DFT results

## B3 aluminum monophosphide (110) surface, 13.5 Å slab
GGA-PBE results
surface energy per unit area: 0.89 J/m2

## AgCoCu (010) surface in P2_1/m, no. 11, 6.7 Å slab
GGA-PBE results
surface energy per unit area: 1.19 J/m2

## triclinic ruthenium tetraphosphide (001) surface, 4.7 Å slab
GGA-PBE results
remark: doubtful: it includes the strain energy of another functional's geometry
surface energy per unit area: 1.33 J/m2

## caesium lead bromide (CsPbBr3) in Pnma, no. 62, (010) face, 4.5 Å slab
LDA results
surface energy per unit area: 0.19 J/m2